Computed values

[r2SCAN shifted to the HSE06 gap] Li3SmTb2S6 (C2/m) (remark: 4f levels left out): onset of direct absorption at 1 per μm = 3.72 eV, calculated onset above band gap = 0.96 eV, onset of direct absorption at 10 per μm = 3.79 eV, direct absorption at 589 nm = 0.00 per μm, efficiency of an ideal solar cell 0.5 μm thick by direct absorption = 0.4 %
[r2SCAN shifted to the HSE06 gap] orthorhombic BaIrK2O5 (Immm): calculated onset above band gap = 0.17 eV, onset of direct absorption at 10 per μm = 2.41 eV, direct absorption at 589 nm = 1.1 per μm, efficiency of an ideal solar cell 0.5 μm thick by direct absorption = 15.6 %
[r²SCAN] Mg5Pt4Ag (P4/mmm): interband ε2 (0.5 eV) = 78, interband ε2 (0.75 eV) = 35, interband ε2 (1 eV) = 25, interband ε2 (1.25 eV) = 19, interband ε2 (1.5 eV) = 18, interband ε2 (2 eV) = 14
[r²SCAN] Li4ZrIrO6 (C2): mean electron mass = 8.30 m_e